Calculated properties

When Ga3Ti2Hf3H [P63/mcm, No. 193] is calculated with r²SCAN, the crystallographic density D_x is 9.67 g/cm3, the energy above the convex hull of competing phases is 10 meV per atom, the cohesive energy is 4.93 eV atom⁻¹ and the DOS(E_F) is 0.21 per eV per atom. We ran r²SCAN on AlB2-type titanium diboride [P6/mmm, No. 191] and found that its crystallographic density D_x is 4.52 g/cm3, its cohesive energy is 6.80 eV atom⁻¹ and its DOS(E_F) is 0.124 per eV per atom. Experimentally, it has a density of 4.5 g/cm³ (hexagonal, hP3) and a cohesive energy of 445 kcal/mol (derived from formation enthalpy at 298 K). When In2Nb2TiLi [P4/mmm, No. 123] is calculated with r²SCAN, the crystallographic density D_x is 6.96 g/cm3, the cohesive energy is 4.09 eV atom⁻¹ and the DOS(E_F) is 0.80 per eV per atom. We ran r²SCAN+rVV10 on InBiSe [R-3m, No. 166] and found that its crystallographic density D_x is 6.92 g/cm3, its energy above the convex hull of competing phases is 60 meV per atom, its cohesive energy is 3.02 eV atom⁻¹ and its DOS(E_F) is 0.03 per eV per atom.